First-principles data

With a collision-limit estimate on ωB97M(2)//PBE0-D3(BJ), we obtain for the gas-phase reaction Hf(SiH3)(NMe2)3 → Hf(NMe2)3 + SiH3 (remark: not checked against measurements) a maximum possible log10 k∞ at 200 °C, k∞ in s⁻¹ of -15.1, a maximum possible log10 k∞ at 300 °C, k∞ in s⁻¹ of -9.2 and a maximum possible log10 k∞ at 400 °C, k∞ in s⁻¹ of -5.1.